{"formula": "BiRuLa2O6", "sg": "R3", "xc": "PBE", "E_form [eV/atom]": -2.1}
{"formula": "Hf5ZrN6", "sg": "C2/m", "xc": "PBE", "remark": "doubtful: it includes the strain energy of another functional's geometry", "E_form [eV/atom]": -1.9}
{"formula": "MnFeCo3Ni3", "sg": "R-3m", "xc": "PBEsol", "E_form [eV/atom]": 0.0}
{"formula": "Mg2Cl3Br", "sg": "P-6m2", "xc": "PBEsol", "E_form [eV/atom]": -1.6}
{"formula": "CoZnGe4", "sg": "I4/mcm", "xc": "PBE", "E_form [eV/atom]": 0.0}
{"formula": "Cu2VSiO5", "sg": "P21", "xc": "PBE+U", "E_form [eV/atom]": -2.0}
{"formula": "WMoTe4", "case": "2D sheet", "xc": "r2SCAN", "remark": "doubtful: it includes the strain energy of another functional's geometry", "E_form [eV/atom]": -0.2}
{"formula": "SbBP2", "sg": "P3m1", "xc": "PBE", "E_form [eV/atom]": 0.2}
{"formula": "Ga4N3P", "sg": "Imm2", "xc": "PET-OMat-S+D3(BJ) (machine-learned potential)", "E_form [eV/atom]": -0.1}
{"formula": "Ge2Sb2SeTe4", "sg": "Cm", "xc": "r2SCAN", "remark": "doubtful: it includes the strain energy of another functional's geometry", "E_form [eV/atom]": 0.0}
{"formula": "orthorhombic Ni2Si", "xc": "SevenNet-l3i5 (machine-learned potential)", "E_form [eV/atom]": -0.6, "expt.": "formation enthalpy = -34.1 kcal/mol, or -0.493 eV/atom (orthorhombic, 298 K)"}
{"formula": "NaPt2S3", "sg": "R-3m", "xc": "PBE", "remark": "doubtful: it includes the strain energy of another functional's geometry", "E_form [eV/atom]": -0.6}